| crystal | space group | method | heat of formation [eV atom⁻¹] |
|---|---|---|---|
| monoclinic Ca8CuNi3 | Pm, No. 6 | DFT (PBEsol) | -0.10 |